First-principles data

Formula; Space group; Theory; Bulk modulus [GPa]
TiCu5Au4; C2/m; MACE-MPA-0 (machine-learned potential); 134